DFT results

DFT (r2SCAN) predicts that In vacancy with 2 added H atoms near the amorphous HfO₂/amorphous In₂O₃ interface (0.8 Å into the amorphous In2O3 from interface 1) (remark: one site in one model; includes a wider rearrangement of the stack; not checked against measurements) has a binding energy relative to 2 separated H interstitials 4.9 Å deep in amorphous In₂O₃ (positive for binding), with the Fermi level at the a-In₂O₃ VBM of -0.98 eV.